Al-Sc compound Al₃Sc in Pm3̄m, Li impurity, chemical-potential range limited by precipitation of the pure elements or by vacancies forming spontaneously, without other compounds as competing phases by PBEsol on r2SCAN geometries (remark: the same calculation in r2SCAN missed its lab check) -> equilibrium activation energy of diffusion by Al vacancies, from its most stable site (Al-rich) 3.23 eV, equilibrium activation energy of diffusion by Al vacancies, from its most stable site (Sc-rich) 2.07 eV
Cu-Al compound CuAl₂ in I4/mcm, Si impurity, chemical-potential range limited by precipitation of the pure elements or by vacancies forming spontaneously, without other compounds as competing phases by PBEsol on r2SCAN geometries (remark: the same calculation in r2SCAN missed its lab check; this route is in doubt) -> equilibrium activation energy of diffusion by Al vacancies, from its most stable site (Cu-rich) 2.05 eV, equilibrium activation energy of diffusion by Al vacancies, from its most stable site (Al-rich) 2.40 eV
TiAl3 in I4/mmm, dissolved Ge, rich limits set by the pure elements or spontaneous vacancies, ignoring other compounds by optB86b-vdW on r2SCAN geometries (remark: the same calculation in r2SCAN missed its lab check; this route is in doubt) -> equilibrium activation energy of diffusion by Al vacancies, from its most stable site (Ti-rich) 2.63 eV, equilibrium activation energy of diffusion by Al vacancies, from its most stable site (Al-rich) 3.17 eV
NiAl in Pm-3m, dissolved Mo, rich limits set by the pure elements or spontaneous vacancies, ignoring other compounds by r²SCAN (remark: this method missed its lab check) -> equilibrium activation energy of diffusion by Al vacancies, from its most stable site (Ni-rich) 2.87 eV, equilibrium activation energy of diffusion by Al vacancies, from its most stable site (Al-rich) 5.21 eV